Calculated properties

Crystal & Space group & System & Functional & Remark & Result \\
\hline
CuAlCl$_{4}$ (copper aluminum chloride) & P2/m & -2.4% [100] uniaxial strain & PBE+D3(BJ) & doubtful & directionally averaged hole effective mass (harmonic mean) 4.445 mₑ \\
KYTi2O6 & P4/mmm & - & MACE-MPA-0 (machine-learned potential) & without LO-TO splitting & highest Γ-point phonon frequency 793 1/cm \\